{"formula": "amorphous In-Ga-Zn oxide (In:Ga:Zn = 2:3:1)", "case": "O vacancy (charge +1; the missing O was bonded to 3 In; nearest metals In at 1.7 Å, In at 2.2 Å, In at 2.3 Å, Ga at 3.1 Å and Zn at 3.4 Å)", "xc": "hybrid DFT (HSE06)", "remark": "not checked against measurements; a learned potential made the glass", "ΔE vs. the mean of the q+1 and q−1 charge states (state q never stable if ΔE > 0) [eV]": 0.68}